Simulation summary

PET-OMAD-S (machine-learned potential) predicts that AgBiCu (P6<sub>3</sub>mc) (remark: doubtful: it relaxed to a cell whose proportions differ from the given one's by over 8%) has an elastic tensor component C<sub>44</sub> of 1.46 GPa and a ν<sub>H</sub> of 0.460.